{"compound": "YZrSiS₂", "space_group": "P4/nmm, tetragonal", "method": "r²SCAN", "density [g/cm³]": 4.54, "energy above competing phases [meV/atom]": 156, "cohesive energy [eV/atom]": 5.72, "states at Fermi level [per eV per atom]": 0.30}
{"compound": "Zn₁₅Ni₁₃Co₂O₃₀(OH)₂", "space_group": "Cm, monoclinic", "method": "r2SCAN+U", "density [g/cm³]": 6.54, "energy above competing phases [meV/atom]": 92}